First-principles data

r2SCAN+rVV10 run on hydroxylated α-cristobalite SiO2(101) (single silanols, 4.9 OH/nm²), band of the torsion of OH bonded to Si (one mode per cell) at the reacting site after the step O-H* + Hf(OEt)4 → O-Hf(OEt)3* + EtOH, 1.6 nm² per periodic cell (remark: not checked against measurements; the product may have lower forms) finished: infrared intensity (per cell, field normal to the surface) = 2.6 km/mol